First-principles data

C8H2O4Cl4 in P21/c
functional: r²SCAN+rVV10
shear modulus μ: 9.1 GPa
Young's modulus (Y): 22.3 GPa
Poisson's ratio (μ): 0.22
density ρ: 2.08 g/cm3
K: 11.9 GPa
A^U: 4.1

GaGeSb in R-3m, No. 166
functional: r²SCAN+rVV10
interband ε_2 at 3 eV: 21
interband ε_2 at 5 eV: 11

La-Hf-Rh compound LaHfRh in P4/nmm, No. 129
functional: r²SCAN
avg. Bader charge (La): 1.05 e
avg. Bader charge (Hf): 1.30 e
avg. Bader charge (Rh): -2.35 e

Y-Pt-Cu-Ga compound Y2Pt5Cu2Ga in P4/mbm, No. 127
functional: r²SCAN
CIE L*: 81
color coordinate a*: -1
CIE 1976 b* coordinate: 4
C*: 4

barium calcium magnesium fluoride (BaCaMgF6) in P-31c, No. 163
functional: r²SCAN
mean atomic volume: 17 A^3/atom

barium holmium silver selenide (BaHoAgSe3) in Cmcm, No. 63
functional: r²SCAN+rVV10
electron density-of-states effective mass: 0.70 m_e
electron effective density of states (Nc) at 300 K: 1.5e+19 cm⁻³
gap to the next-higher conduction band: 0.34 eV
hole effective mass m_p*: 0.63 m_e
DOS effective mass m*_DOS (holes): 0.68 m_e
effective valence band density of states (300 K): 1.4e+19 cm⁻³

C3H8ON2 in Fdd2, No. 43
functional: HSE06
computed minimum direct band gap: 5.89 eV
computed energy gap including spin-orbit interaction: 5.87 eV

Pd-Cu-Au compound Pd4CuAu4 in I4/mmm, No. 139
functional: r²SCAN
interband ε_2 averaged over 800–2500 nm: 27